Calculated properties

Ir1 La8 Pt1 Rh2 (space group P2/m) / r2SCAN / PDOS(EF) of lanthanum 5d orbitals per eV per atom of La: 0.98 / PDOS(EF) of lanthanum 4f orbitals per eV per atom of La: 0.10 / PDOS(EF) of rhodium 4d orbitals per eV per atom of Rh: 0.13 / PDOS(EF) of iridium 5d orbitals per eV per atom of Ir: 0.14 / PDOS(EF) of platinum 5d orbitals per eV per atom of Pt: 0.094
Ti3Nb3Ir2 (space group R32) / r2SCAN / PDOS(EF) of titanium 3d orbitals per eV per atom of Ti: 0.62 / PDOS(EF) of niobium 4d orbitals per eV per atom of Nb: 0.55 / PDOS(EF) of iridium 5d orbitals per eV per atom of Ir: 0.30
Ba2 In5 Mg3 (space group P-4m2) / r2SCAN / PDOS(EF) of barium 5d orbitals per eV per atom of Ba: 0.63 / PDOS(EF) of indium 5s orbitals per eV per atom of In: 0.056 / PDOS(EF) of indium 5p orbitals per eV per atom of In: 0.41
Au1 Ba2 Ni2 (space group Immm) / r2SCAN / PDOS(EF) of barium 5d orbitals per eV per atom of Ba: 0.51 / PDOS(EF) of nickel 3d orbitals per eV per atom of Ni: 0.60 / PDOS(EF) of gold 5d orbitals per eV per atom of Au: 0.15
Sn8 Sr1 (space group I4/mmm) / r2SCAN / PDOS(EF) of strontium 4d orbitals per eV per atom of Sr: 0.46 / PDOS(EF) of tin 5s orbitals per eV per atom of Sn: 0.071 / PDOS(EF) of tin 5p orbitals per eV per atom of Sn: 0.47
Au4 Ba8 Pd1 (space group R-3m) / r2SCAN / PDOS(EF) of barium 5d orbitals per eV per atom of Ba: 0.71 / PDOS(EF) of palladium 4d orbitals per eV per atom of Pd: 0.042 / PDOS(EF) of gold 5d orbitals per eV per atom of Au: 0.017
Ag3 Ba4 Ir1 (space group Pm) / r2SCAN / PDOS(EF) of barium 5d orbitals per eV per atom of Ba: 0.70 / PDOS(EF) of iridium 5d orbitals per eV per atom of Ir: 0.39 / PDOS(EF) of silver 4d orbitals per eV per atom of Ag: 0.025
La3Co2Zn3 (space group Cmcm) / r2SCAN / PDOS(EF) of lanthanum 5d orbitals per eV per atom of La: 0.88 / PDOS(EF) of lanthanum 4f orbitals per eV per atom of La: 0.11 / PDOS(EF) of cobalt 3d orbitals per eV per atom of Co: 0.57 / PDOS(EF) of zinc 3d orbitals per eV per atom of Zn: 0.012
F1 Ga2 La6 N1 (space group Fm-3m) / r2SCAN+rVV10 / PDOS(EF) of lanthanum 5d orbitals per eV per atom of La: 0.72 / PDOS(EF) of lanthanum 4f orbitals per eV per atom of La: 0.13 / PDOS(EF) of gallium 4s orbitals per eV per atom of Ga: 0.014 / PDOS(EF) of gallium 4p orbitals per eV per atom of Ga: 0.18 / PDOS(EF) of nitrogen 2p orbitals per eV per atom of N: 0.047 / PDOS(EF) of fluorine 2p orbitals per eV per atom of F: 0.019
Ru9 Sb8 Zn7 (space group Fm-3m) / r2SCAN / PDOS(EF) of ruthenium 4d orbitals per eV per atom of Ru: 0.84 / PDOS(EF) of zinc 3d orbitals per eV per atom of Zn: 0.019 / PDOS(EF) of antimony 5s orbitals per eV per atom of Sb: 0.016 / PDOS(EF) of antimony 5p orbitals per eV per atom of Sb: 0.067
Al1 Ga7 Sr2 (space group P-4m2) / r2SCAN / PDOS(EF) of strontium 4d orbitals per eV per atom of Sr: 0.13 / PDOS(EF) of gallium 4s orbitals per eV per atom of Ga: 0.034 / PDOS(EF) of gallium 4p orbitals per eV per atom of Ga: 0.15 / PDOS(EF) of aluminum 3p orbitals per eV per atom of Al: 0.13
Mg2 Pd4 Y1 Zn1 (space group R-3m) / r2SCAN / PDOS(EF) of yttrium 4d orbitals per eV per atom of Y: 0.73 / PDOS(EF) of palladium 4d orbitals per eV per atom of Pd: 0.18 / PDOS(EF) of zinc 3d orbitals per eV per atom of Zn: 0.006
Al1 Hf1 Nb1 (space group Imma) / r2SCAN / PDOS(EF) of hafnium 5d orbitals per eV per atom of Hf: 1.37 / PDOS(EF) of niobium 4d orbitals per eV per atom of Nb: 0.87 / PDOS(EF) of aluminum 3p orbitals per eV per atom of Al: 0.16
Pt2 Sb1 Sn1 Sr1 (space group P21/m) / r2SCAN / PDOS(EF) of strontium 4d orbitals per eV per atom of Sr: 0.30 / PDOS(EF) of platinum 5d orbitals per eV per atom of Pt: 0.28 / PDOS(EF) of tin 5s orbitals per eV per atom of Sn: 0.055 / PDOS(EF) of tin 5p orbitals per eV per atom of Sn: 0.52 / PDOS(EF) of antimony 5s orbitals per eV per atom of Sb: 0.078 / PDOS(EF) of antimony 5p orbitals per eV per atom of Sb: 0.34
Ag4ZnPd3O8 (space group C2/m) / r2SCAN / PDOS(EF) of silver 4d orbitals per eV per atom of Ag: 0.048 / PDOS(EF) of zinc 3d orbitals per eV per atom of Zn: 0.010 / PDOS(EF) of palladium 4d orbitals per eV per atom of Pd: 0.61 / PDOS(EF) of oxygen 2p orbitals per eV per atom of O: 0.19
Co1 Si3 Tb1 (space group I4mm) / r2SCAN / PDOS(EF) of terbium 5d orbitals per eV per atom of Tb: 0.21 / PDOS(EF) of cobalt 3d orbitals per eV per atom of Co: 0.42 / PDOS(EF) of silicon 3p orbitals per eV per atom of Si: 0.20
Nb1 Ni1 O6 Pt1 (space group P42nm) / r2SCAN+U / PDOS(EF) of nickel 3d orbitals per eV per atom of Ni: 0.20 / PDOS(EF) of platinum 5d orbitals per eV per atom of Pt: 0.75 / PDOS(EF) of niobium 4d orbitals per eV per atom of Nb: 0.075 / PDOS(EF) of oxygen 2p orbitals per eV per atom of O: 0.27
Sr5Ge7 (space group P-62m) / r2SCAN / PDOS(EF) of strontium 4d orbitals per eV per atom of Sr: 0.29 / PDOS(EF) of germanium 4s orbitals per eV per atom of Ge: 0.049 / PDOS(EF) of germanium 4p orbitals per eV per atom of Ge: 0.27
Ba2 Ga6 Ir1 (space group P-3m1) / r2SCAN / PDOS(EF) of barium 5d orbitals per eV per atom of Ba: 0.34 / PDOS(EF) of iridium 5d orbitals per eV per atom of Ir: 0.49 / PDOS(EF) of gallium 4s orbitals per eV per atom of Ga: 0.036 / PDOS(EF) of gallium 4p orbitals per eV per atom of Ga: 0.32
Na3PdAs3 (space group C2/m) / r2SCAN / PDOS(EF) of palladium 4d orbitals per eV per atom of Pd: 0.44 / PDOS(EF) of arsenic 4s orbitals per eV per atom of As: 0.019 / PDOS(EF) of arsenic 4p orbitals per eV per atom of As: 0.49
Ca1 Cu1 Ge1 Si2 Sr1 (space group Fmmm) / r2SCAN / PDOS(EF) of strontium 4d orbitals per eV per atom of Sr: 0.21 / PDOS(EF) of calcium 3d orbitals per eV per atom of Ca: 0.12 / PDOS(EF) of copper 3d orbitals per eV per atom of Cu: 0.031 / PDOS(EF) of germanium 4s orbitals per eV per atom of Ge: 0.002 / PDOS(EF) of germanium 4p orbitals per eV per atom of Ge: 0.096 / PDOS(EF) of silicon 3p orbitals per eV per atom of Si: 0.14
Au3 Ga4 Pt1 Y2 (space group P-4m2) / r2SCAN / PDOS(EF) of yttrium 4d orbitals per eV per atom of Y: 0.84 / PDOS(EF) of platinum 5d orbitals per eV per atom of Pt: 0.43 / PDOS(EF) of gold 5d orbitals per eV per atom of Au: 0.12 / PDOS(EF) of gallium 4s orbitals per eV per atom of Ga: 0.046 / PDOS(EF) of gallium 4p orbitals per eV per atom of Ga: 0.39
Al1 Mg6 O8 (space group Fm-3m) / r2SCAN / PDOS(EF) of aluminum 3p orbitals per eV per atom of Al: 0.013 / PDOS(EF) of oxygen 2p orbitals per eV per atom of O: 0.72
Sr6Pd2O (space group P21/c) / r2SCAN / PDOS(EF) of strontium 4d orbitals per eV per atom of Sr: 0.33 / PDOS(EF) of palladium 4d orbitals per eV per atom of Pd: 0.050 / PDOS(EF) of oxygen 2p orbitals per eV per atom of O: 0.045
Fe14 Mn1 V1 (space group Cmmm) / r2SCAN / PDOS(EF) of vanadium 3d orbitals per eV per atom of V: 0.30 / PDOS(EF) of manganese 3d orbitals per eV per atom of Mn: 0.72 / PDOS(EF) of iron 3d orbitals per eV per atom of Fe: 0.57
O12 Os3 Rb2 U1 (space group C2) / r2SCAN / PDOS(EF) of uranium 6d orbitals per eV per atom of U: 0.044 / PDOS(EF) of uranium 5f orbitals per eV per atom of U: 0.33 / PDOS(EF) of osmium 5d orbitals per eV per atom of Os: 0.98 / PDOS(EF) of oxygen 2p orbitals per eV per atom of O: 0.20
Ti2GaAl2 (space group P4/m) / r2SCAN / PDOS(EF) of titanium 3d orbitals per eV per atom of Ti: 1.02 / PDOS(EF) of gallium 4s orbitals per eV per atom of Ga: 0.021 / PDOS(EF) of gallium 4p orbitals per eV per atom of Ga: 0.21 / PDOS(EF) of aluminum 3p orbitals per eV per atom of Al: 0.15
Al1 Cu2 Zn1 (space group Pmm2) / r2SCAN / PDOS(EF) of copper 3d orbitals per eV per atom of Cu: 0.068 / PDOS(EF) of zinc 3d orbitals per eV per atom of Zn: 0.008 / PDOS(EF) of aluminum 3p orbitals per eV per atom of Al: 0.27
Ca1 Pd6 Sb4 (space group P-6m2) / r2SCAN / PDOS(EF) of calcium 3d orbitals per eV per atom of Ca: 0.24 / PDOS(EF) of palladium 4d orbitals per eV per atom of Pd: 0.26 / PDOS(EF) of antimony 5s orbitals per eV per atom of Sb: 0.064 / PDOS(EF) of antimony 5p orbitals per eV per atom of Sb: 0.44
Cs1 Li1 Pa1 Te4 (space group P21/m) / r2SCAN+rVV10 / PDOS(EF) of protactinium 6d orbitals per eV per atom of Pa: 0.044 / PDOS(EF) of protactinium 5f orbitals per eV per atom of Pa: 0.76 / PDOS(EF) of tellurium 5s orbitals per eV per atom of Te: 0.004 / PDOS(EF) of tellurium 5p orbitals per eV per atom of Te: 0.072
Co4 Ge10 Lu5 (space group P4/mbm) / r2SCAN / PDOS(EF) of lutetium 5d orbitals per eV per atom of Lu: 0.42 / PDOS(EF) of lutetium 4f orbitals per eV per atom of Lu: 0.004 / PDOS(EF) of cobalt 3d orbitals per eV per atom of Co: 0.78 / PDOS(EF) of germanium 4s orbitals per eV per atom of Ge: 0.035 / PDOS(EF) of germanium 4p orbitals per eV per atom of Ge: 0.22
Ag2 Sb1 Te5 (space group P-1) / r2SCAN+rVV10 / PDOS(EF) of silver 4d orbitals per eV per atom of Ag: 0.013 / PDOS(EF) of antimony 5s orbitals per eV per atom of Sb: 0.044 / PDOS(EF) of antimony 5p orbitals per eV per atom of Sb: 0.41 / PDOS(EF) of tellurium 5s orbitals per eV per atom of Te: 0.028 / PDOS(EF) of tellurium 5p orbitals per eV per atom of Te: 0.35